Calculated properties

When intermetallic IrRhPt10 (I4/mmm) ((001) in-plane biaxial strain of -1.5%) is calculated with GGA-PBEsol, the volume per atom is 14.6 A^3/atom.
When GaAlN2 (gallium aluminum nitride) (P3m1) ((10-10) in-plane biaxial strain of -1.2%) is calculated with r²SCAN, the volume per atom is 10.7 A^3/atom.
We ran GGA-PBEsol on Cu2HgSiS4 (I-42m) and found that its volume per atom is 18.8 A^3/atom.
When half-Heusler ScPtSb (F-43m) ((110) in-plane biaxial strain of -2%) is calculated with GGA-PBEsol, the volume per atom is 20.5 A^3/atom.
We ran r²SCAN on Ca8N2P2TeSe (Amm2) and found that its volume per atom is 23.5 A^3/atom.
We ran r²SCAN+SOC on intermetallic AgCu5 (P4/mmm) (-0.75% uniaxial deformation along [110]) and found that its volume per atom is 12.4 A^3/atom.
We ran r²SCAN on CuHg2AlTe4 (copper mercury aluminum telluride) (I-42m) and found that its volume per atom is 31.2 A^3/atom.
We ran SevenNet-l3i5 (machine-learned potential) on Hf3Ni2Cu (P4/mmm) and found that its volume per atom is 16.5 A^3/atom.